DFT results

| formula | symmetry | system | theory | lattice parameter along the a axis [angstrom] | b lattice parameter [angstrom] | c [angstrom] | doped-site bond distance d_avg, averaged over the 6 nearest neighbours [angstrom] | ΔV/V (per-atom volumes) [%] |
|---|---|---|---|---|---|---|---|---|
| Y5ScN6 | C2/m | La_Y (site 3 of 3), 1 out of 15 | DFT (r2SCAN) | 5.958 | 10.32 | 5.947 | 2.511 | 1.649 |